compound & symmetry & system & theory & result \\
\hline
rhombohedral Mo$_{2}$SSe$_{2}$Te & R3m & neutral S$_{\mathrm{Te}}$ center, supercell size: 24 atoms & HISS & calculated largest energy gap near the Fermi level 0.797 eV; calculated ε(lowest unoccupied) − ε(highest occupied) 0.797 eV \\
ε-Ti2N & P42/mnm & - & LDA & DOS within ~0.4 eV of E$_{F}$ 0.534 states/eV per atom \\